DFT-r2SCAN run on TiZnN2(11-22) (P3m1, No. 156) finished: surface energy = 1.67 J/m2
DFT-r2SCAN run on TaNiB (Pmmn), (151) surface, no spin finished: surface energy = 3.07 J/m2
DFT-r2SCAN run on Rh4Fe3(001) (C2/m, No. 12) finished: surface energy = 2.40 J/m2
r²SCAN+rVV10 run on CdBr3Cl2(100) (P-1, No. 2) finished: surface energy = 0.24 J/m2
DFT-PBEsol run on α-quartz SiO2(01-11) finished: surface energy = 1.09 J/m2 [experiment: SiO2 (quartz, P3121): mean surface energy 0.78 J/m² (powder)]
r²SCAN+rVV10 run on NbKSe2(0001) (P63/mmc, No. 194), another termination (remark: may be polar) finished: surface energy = 1.11 J/m2
DFT-r2SCAN run on Zr2TiO6 (I41/amd), (103) surface finished: surface energy = 0.88 J/m2
DFT-r2SCAN run on Hg2CuPtPd2(0001) (P3m1, No. 156) finished: surface energy = 0.98 J/m2
r²SCAN+rVV10 run on Ag3BiCl7 (Cm), (110) surface (remark: may be polar) finished: surface energy = 0.22 J/m2
DFT-r2SCAN run on Be3B14(02-21) (R3m, No. 160) finished: surface energy = 1.73 J/m2
DFT-r2SCAN run on Sn2Al3Nb15(120) (P42/m, No. 84) finished: surface energy = 2.14 J/m2
DFT-PBEsol run on Al2CoCr(110) (P4/mmm, No. 123) finished: surface energy = 2.02 J/m2
DFT-r2SCAN run on Hf3SiO8(105) (I-42m, No. 121) finished: surface energy = 1.66 J/m2
DFT-r2SCAN run on PbRu3Fe2Y12(100) (Immm, No. 71) finished: surface energy = 1.13 J/m2
DFT-r2SCAN run on FeSi(010) (C2/m, No. 12) finished: surface energy = 1.96 J/m2
DFT-r2SCAN run on VTiNd2O6(110) (P21/c, No. 14) finished: surface energy = 1.59 J/m2